{"formula": "TiC", "sg": "Fm-3m", "case": "Ta migration by the interstitial mechanism", "xc": "PBEsol on r²SCAN geometries", "remark": "not checked against measurements", "energy cost of the true interstitial over the most stable form, where it replaces a host atom on its site [eV]": 2.90}
{"formula": "ZrB2", "sg": "P6/mmm", "case": "Ag migration by the interstitial mechanism", "xc": "optB86b-vdW on r²SCAN geometries", "remark": "not checked against measurements", "energy cost of the true interstitial over the most stable form, where it replaces a host atom on its site [eV]": 3.67}
{"formula": "Ta4N5", "sg": "#87", "case": "Sb_{i} migration", "xc": "RPBE on r²SCAN geometries", "remark": "not checked against measurements; a lower, disordered structure isn't counted", "energy cost of the true interstitial over the most stable form, where it replaces a host atom on its site [eV]": 0.82}
{"formula": "Ta5N6", "sg": "#193", "case": "Bi_{i} migration", "xc": "r²SCAN", "remark": "not checked against measurements; the ideal crystal is unstable in this method", "energy cost of the true interstitial over the most stable form, where it replaces a host atom on its site [eV]": 0.22}